Crystal; Space group; Case; Theory; Remark; Result
orthorhombic AuNa₂KO₂ (001) surface; Ibam, No. 72; alt. termination; r²SCAN; may be polar; surface energy 1.51 J/m²
orthorhombic NaSrBF₄SO₄ (110) surface; Pmmn, No. 59; -; r²SCAN; -; surface energy 0.31 J/m²
orthorhombic RuTiCuO₆; Pna2₁, No. 33; -; r²SCAN; -; "largest atomic moment 1.17 μB; magnetisation 0.13 T; lead of parallel spins over the best other order -130 meV per magnetic atom"
tetragonal Ru₂YSi₂; I4/mmm, No. 139; -; r²SCAN; -; resistivity at 300 K 15.3 μΩ cm
Hf3Al; Pm-3m; -; r²SCAN; -; bulk modulus 113 GPa
orthorhombic CuNaO₂; Cmcm, No. 63; -; r2SCAN+U; -; formation energy -1.13 eV per atom
orthorhombic Ti₃SiB₅; Cmcm, No. 63; -; r²SCAN; -; "density 4.45 g/cm³; energy above competing phases 60 meV/atom; cohesive energy 6.48 eV/atom; states at Fermi level 0.22 per eV per atom"
orthorhombic LaCaGe₃; Cmcm, No. 63; -; GGA-PBEsol; -; "shear modulus 27 GPa; Young's modulus 71 GPa"
trigonal Ti₄CuTe₈; P3m1, No. 156; -; r²SCAN; -; "density 6.02 g/cm³; energy above competing phases 42 meV/atom; cohesive energy 3.86 eV/atom; states at Fermi level 0.47 per eV per atom"
monoclinic CoFeGe₂ (011) surface; P2₁, No. 4; -; r²SCAN; -; surface energy 1.21 J/m²
rhombohedral RuTiB₃; R3̄m, No. 166; -; r²SCAN; -; bulk modulus 253 GPa
orthorhombic Ni₃Hf₂Si₅; Ibam, No. 72; -; r²SCAN; -; "shear modulus 70 GPa; Young's modulus 187 GPa"
orthorhombic Ba₁₁Ti₈O₂₈; Pmmm, No. 47; -; r2SCAN+U+rVV10; -; volume 14.4 Å³ per atom
cubic Hf₃N₄; -; neutral N vacancy; r²SCAN; -; change of the net moment by a vacancy 0.00 μB
orthorhombic Li₂GeSe₃; Cmc2₁, No. 36; -; HSE; -; calculated band gap 2.57 eV
Bi2TiO5; Cmc21; -; r²SCAN; -; volume 15.5 Å³ per atom